Calculated properties

According to PBE0-D3(BJ)//ωB97X-D3(BJ), gaseous Ru(CO)3 (name: tricarbonylruthenium) (remark: not checked against measurements) has a vertical ionization energy of 8.10 eV, an adiabatic ionization energy of 7.47 eV, a vertical electron affinity of 1.52 eV, an adiabatic electron affinity of 1.81 eV and an anion vertical detachment energy of 2.16 eV.
At the ωB97M-V//ωB97X-D3(BJ) level, gaseous SnF(OH)2 (name: fluorodihydroxotin) (remark: not checked against measurements) shows a vertical ionization energy of 9.68 eV, an adiabatic ionization energy of 8.70 eV, a vertical electron affinity of 2.56 eV, an adiabatic electron affinity of 3.34 eV and an anion vertical detachment energy of 3.92 eV.
According to B2GP-PLYP-D3(BJ)//ωB97X-D3(BJ), gaseous InBr3(thf) (name: tribromo(tetrahydrofuran)indium) (remark: not checked against measurements) has a vertical ionization energy of 10.09 eV, an adiabatic ionization energy of 9.21 eV, a vertical electron affinity of 0.37 eV, an adiabatic electron affinity of 1.54 eV and an anion vertical detachment energy of 2.56 eV.
At the CCSD(T)//ωB97X-D3(BJ) level, gaseous WCl5 (name: tungsten pentachloride) (remark: not checked against measurements) shows a vertical ionization energy of 8.68 eV, an adiabatic ionization energy of 8.62 eV, a vertical electron affinity of 3.17 eV, an adiabatic electron affinity of 3.46 eV and an anion vertical detachment energy of 3.63 eV.
According to ωB97M-V//ωB97X-D3(BJ), gaseous BBr2(SH) (name: dibromo(sulfanyl)borane) (remark: not checked against measurements) has a vertical ionization energy of 10.39 eV, an adiabatic ionization energy of 10.06 eV, an adiabatic electron affinity of 0.44 eV and an anion vertical detachment energy of 1.76 eV.
At the r²SCAN-D4//ωB97X-D3(BJ) level, gaseous SiHF3 (name: trifluorosilane) (remark: this method's mean absolute error is over its lab check's limit) shows a vertical ionization energy of 13.76 eV.
At the r²SCAN-D4//ωB97X-D3(BJ) level, gaseous GaH3(OMe2) (name: (dimethyl ether)trihydridogallium) (remark: not checked against measurements) shows a vertical ionization energy of 9.65 eV and an adiabatic ionization energy of 8.72 eV.
At the CCSD(T)//ωB97X-D3(BJ) level, gaseous NbCl3 (name: niobium trichloride) (remark: not checked against measurements) shows a vertical ionization energy of 8.18 eV, an adiabatic ionization energy of 7.98 eV, a vertical electron affinity of 1.79 eV, an adiabatic electron affinity of 2.12 eV and an anion vertical detachment energy of 2.41 eV.